DFT results

formula  case  theory  remark  result
In-Ga-Zn oxide (amorphous, 1:4:1 metal atomic ratio)  O atom (bonded to 1 In and 2 Ga at 1.84 to 2.08 Å) (the lower in coupling of 2 such), pristine structure from quench run 6  HSE06 on r²SCAN geometries  such values missed their lab check; a learned potential made the glass  quadrupole coupling C_Q of ¹⁷O 5.86 MHz
In-Ga-Zn oxide (amorphous, 2:1:2 metal atomic ratio)  O atom (bonded to 2 In, 1 Ga and 1 Zn; 3.61 Å from the defect) at interstitial H (charge -1; as a hydroxyl; nearest metals Zn at 2.3 Å, Zn at 2.4 Å, In at 2.4 Å, Zn at 2.5 Å and Ga at 3.3 Å)  LAK on r²SCAN geometries  such values missed their lab check; a learned potential made the glass; it may ionize in a larger cell; metals trap two of the electrons, and in HSE06 such forms are almost never as stable as charge +1  quadrupole coupling C_Q of ¹⁷O 3.20 MHz
a-InGaZnO₄ (cooling rate 270 K/ps)  O atom (bonded to 1 In, 2 Ga and 1 Zn; 3.60 Å from the defect) at interstitial H (charge +1; as a hydroxyl; nearest metals Ga at 2.4 Å, Zn at 2.5 Å, Ga at 3.2 Å, Ga at 3.3 Å and In at 3.4 Å)  r2SCAN  such values missed their lab check; a learned potential made the glass  quadrupole coupling C_Q of ¹⁷O 4.46 MHz; field-gradient asymmetry η 0.29
amorphous In-Ga-Zn oxide (In:Ga:Zn = 2:1:3)  O atom (bonded to 2 In and 2 Zn at 1.92 to 2.54 Å), defect-free, quenched sample 4  HSE06 on r²SCAN geometries  such values missed their lab check; a learned potential made the glass  quadrupole coupling C_Q of ¹⁷O 2.31 MHz
non-crystalline Ga-Zn oxide of metal composition Ga:Zn = 1:1  O atom (bonded to 3 Ga at 1.84 to 1.93 Å), pristine structure from quench run 4  r2SCAN  such values missed their lab check; a learned potential made the glass  quadrupole coupling C_Q of ¹⁷O 6.05 MHz; field-gradient asymmetry η 0.20
non-crystalline In-Zn oxide of metal composition In:Zn = 1:5  O atom (bonded to 4 Zn at 1.94 to 2.06 Å), pristine structure from quench run 4  HSE06 on r²SCAN geometries  such values missed their lab check; a learned potential made the glass  quadrupole coupling C_Q of ¹⁷O -1.68 MHz
non-crystalline In-Zn oxide of metal composition In:Zn = 2:1  O atom (bonded to 2 In and 1 Zn at 2.04 to 2.12 Å), pristine structure from quench run 4  HSE06 on r²SCAN geometries  such values missed their lab check; a learned potential made the glass; the sign means little, as η is near 1  quadrupole coupling C_Q of ¹⁷O 5.33 MHz
non-crystalline In-Ga oxide of metal composition In:Ga = 1:2  O atom (bonded to 1 In and 2 Ga; 3.14 Å from the defect) at an O vacancy holding one H (charge -1; as H on metal; the missing O was bonded to 1 In and 2 Ga; nearest metals Ga at 1.5 Å, In at 1.6 Å, Ga at 2.3 Å, Ga at 3.3 Å and In at 3.4 Å)  HSE06 on r²SCAN geometries  such values missed their lab check; a learned potential made the glass; metals trap two of the electrons, and in HSE06 such forms are almost never as stable as charge +1  quadrupole coupling C_Q of ¹⁷O 5.82 MHz
In-Ga-Zn oxide (amorphous, 2:3:1 metal atomic ratio)  O atom (bonded to 2 In and 2 Ga; 3.81 Å from the defect) at interstitial H (charge -1; as a hydroxyl; nearest metals Ga at 2.3 Å, Ga at 2.3 Å, Ga at 2.7 Å, In at 2.8 Å and In at 2.9 Å)  HSE06 on r²SCAN geometries  such values missed their lab check; a learned potential made the glass; metals trap two of the electrons, and in HSE06 such forms are almost never as stable as charge +1  quadrupole coupling C_Q of ¹⁷O 3.64 MHz
amorphous In-Zn oxide (In:Zn = 5:1)  O atom (bonded to 4 In at 2.17 to 2.23 Å), defect-free, quenched sample 3  HSE06 on r²SCAN geometries  such values missed their lab check; a learned potential made the glass  quadrupole coupling C_Q of ¹⁷O 1.50 MHz
In-Ga-Zn oxide (amorphous, 5:1:6 metal atomic ratio)  O atom (bonded to 3 In at 2.11 to 2.20 Å), pristine structure from quench run 6  HSE06 on r²SCAN geometries  such values missed their lab check; a learned potential made the glass  quadrupole coupling C_Q of ¹⁷O 4.00 MHz
amorphous Ga-Zn oxide (Ga:Zn = 2:1)  O atom (bonded to 2 Ga and 2 Zn; 3.46 Å from the defect) at interstitial H (charge -1; as H on metal; nearest metals Ga at 1.6 Å, Ga at 2.0 Å, Ga at 2.5 Å, Ga at 3.1 Å and Zn at 3.4 Å)  LAK on r²SCAN geometries  such values missed their lab check; a learned potential made the glass; usually not the lowest form at this charge  quadrupole coupling C_Q of ¹⁷O -3.62 MHz
non-crystalline In-Ga oxide of metal composition In:Ga = 1:1  O atom (bonded to 2 In and 2 Ga; 3.55 Å from the defect) at interstitial H (charge +1; as a hydroxyl; nearest metals In at 2.7 Å, In at 2.7 Å, In at 2.8 Å, Ga at 3.0 Å and Ga at 3.4 Å)  HSE06 on r²SCAN geometries  such values missed their lab check; a learned potential made the glass  quadrupole coupling C_Q of ¹⁷O 3.48 MHz
non-crystalline In-Ga oxide of metal composition In:Ga = 2:1  O atom (bonded to 1 In and 2 Ga at 1.85 to 2.30 Å), pristine structure from quench run 5  HSE06 on r²SCAN geometries  such values missed their lab check; a learned potential made the glass  quadrupole coupling C_Q of ¹⁷O 5.23 MHz
In-Ga-Zn oxide (amorphous, 1:3:6 metal atomic ratio)  O atom (neighbours Zn at 1.98 Å (which has 4 O), Zn at 1.99 Å (4 O), Zn at 2.01 Å (4 O), In at 2.18 Å (3 O); 1.54 Å from the defect) at an O vacancy (charge 0; the missing O was bonded to 1 In, 1 Ga and 2 Zn; nearest metals In at 1.6 Å, Ga at 1.9 Å, Zn at 2.1 Å, Zn at 2.1 Å and Zn at 3.5 Å)  LAK on r²SCAN geometries  such values missed their lab check; a learned potential made the glass; the sign means little, as η is near 1  quadrupole coupling C_Q of ¹⁷O 1.78 MHz; field-gradient asymmetry η 0.87
amorphous In-Ga oxide (In:Ga = 1:5)  O atom (neighbours Ga at 1.88 Å (which has 4 O), Ga at 1.89 Å (4 O), Ga at 1.98 Å (4 O); 2.21 Å from the defect) at an O vacancy (charge +2; the missing O was bonded to 1 In and 2 Ga; nearest metals Ga at 2.1 Å, Ga at 2.4 Å, In at 2.5 Å, Ga at 3.6 Å and Ga at 3.6 Å)  LAK on r²SCAN geometries  such values missed their lab check; a learned potential made the glass; includes a lasting rearrangement of the glass  quadrupole coupling C_Q of ¹⁷O 6.72 MHz; field-gradient asymmetry η 0.43
In-Ga-Zn oxide (amorphous, 4:1:1 metal atomic ratio)  O atom (bonded to 2 In and 1 Ga; 2.63 Å from the defect) at an O vacancy holding two H (charge +2; as one H on metal and a hydroxyl; the missing O was bonded to 3 In; nearest metals In at 2.1 Å, In at 2.1 Å, In at 2.2 Å, In at 3.0 Å and In at 3.5 Å)  LAK on r²SCAN geometries  such values missed their lab check; a learned potential made the glass; the structure isn't a minimum in HSE06  quadrupole coupling C_Q of ¹⁷O 5.73 MHz
amorphous Ga-Zn oxide (Ga:Zn = 1:2)  O atom (bonded to 2 Ga and 1 Zn; 3.51 Å from the defect) at an O vacancy (charge 0; the missing O was bonded to 1 Ga and 3 Zn; nearest metals Zn at 1.5 Å, Ga at 1.7 Å, Zn at 2.2 Å, Zn at 2.2 Å and Zn at 3.3 Å)  LAK on r²SCAN geometries  such values missed their lab check; a learned potential made the glass  quadrupole coupling C_Q of ¹⁷O 5.17 MHz
amorphous In-Ga-Zn oxide (In:Ga:Zn = 3:2:1)  O atom (of a hydroxyl; neighbours Zn at 2.08 Å (which has 4 O), In at 2.15 Å (6 O), In at 2.32 Å (6 O); H at 0.999 Å; 1.0 Å from the defect) at interstitial H (charge +1; as a hydroxyl; nearest metals In at 2.5 Å, Zn at 2.5 Å, Zn at 2.8 Å, In at 2.9 Å and In at 3.0 Å)  LAK on r²SCAN geometries  such values missed their lab check; a learned potential made the glass; the sign means little, as η is near 1  quadrupole coupling C_Q of ¹⁷O -4.69 MHz; field-gradient asymmetry η 0.92
non-crystalline Ga-Zn oxide of metal composition Ga:Zn = 5:1  O atom (bonded to 3 Ga; 3.07 Å from the defect) at an O vacancy (charge 0; the missing O was bonded to 3 Ga; nearest metals Ga at 1.5 Å, Ga at 1.6 Å, Ga at 2.2 Å, Ga at 3.1 Å and Zn at 3.5 Å)  r2SCAN  such values missed their lab check; a learned potential made the glass  quadrupole coupling C_Q of ¹⁷O 4.91 MHz; field-gradient asymmetry η 0.05
In-Ga-Zn oxide (amorphous, 1:2:1 metal atomic ratio)  O atom (bonded to 1 In, 1 Ga and 1 Zn; 3.60 Å from the defect) at interstitial H (charge +1; as a hydroxyl; nearest metals Ga at 2.4 Å, Ga at 2.5 Å, In at 2.6 Å, Ga at 2.7 Å and In at 3.0 Å)  LAK on r²SCAN geometries  such values missed their lab check; a learned potential made the glass  quadrupole coupling C_Q of ¹⁷O 5.09 MHz
amorphous In-Ga-Zn oxide (In:Ga:Zn = 5:1:3)  O atom (bonded to 4 In at 2.09 to 2.29 Å) (the higher in coupling of 2 such), defect-free, quenched sample 6  r2SCAN  such values missed their lab check; a learned potential made the glass  quadrupole coupling C_Q of ¹⁷O 2.35 MHz; field-gradient asymmetry η 0.42
In-Ga-Zn oxide (amorphous, 1:1:4 metal atomic ratio)  O atom (bonded to 1 In, 1 Ga and 2 Zn; 3.22 Å from the defect) at an O vacancy (charge 0; the missing O was bonded to 2 Ga and 2 Zn; nearest metals Ga at 1.5 Å, Ga at 1.6 Å, Zn at 2.5 Å, Zn at 2.8 Å and Zn at 3.3 Å)  HSE06 on r²SCAN geometries  such values missed their lab check; a learned potential made the glass; includes a lasting rearrangement of the glass  quadrupole coupling C_Q of ¹⁷O -2.96 MHz
amorphous In-Ga-Zn oxide (In:Ga:Zn = 1:1:2)  O atom (bonded to 1 In and 2 Ga; 2.84 Å from the defect) at interstitial H (charge -1; as a hydroxyl; nearest metals Zn at 2.5 Å, Zn at 2.6 Å, Ga at 2.7 Å, In at 2.9 Å and Zn at 3.0 Å)  LAK on r²SCAN geometries  such values missed their lab check; a learned potential made the glass; metals trap two of the electrons, and in HSE06 such forms are almost never as stable as charge +1; includes a lasting rearrangement of the glass  quadrupole coupling C_Q of ¹⁷O 5.25 MHz